The reaction HBr(g) → HBr(surface, split or whole) on initially bare InP(110) surface at HBr coverage of 0.7 nm⁻² (1.47 nm² supercell) was studied in rev-vdW-DF2//r2SCAN+rVV10 (remark: r2SCAN+rVV10 missed its lab check on metals), where its mean reaction energy (from zero up to this coverage) equals -1.56 eV.
Within RPBE//r2SCAN+rVV10, the reaction F(g) → F(surface) on F adsorbed on clean diamond C(100)-2×1 with unbuckled dimers, 15.8 atoms/nm² (1.01 nm² supercell) (remark: r2SCAN+rVV10 missed its lab check on metals; r2SCAN+rVV10's magnetism here may be an artefact) is found to have a mean reaction energy (from zero up to this coverage) of -4.22 eV.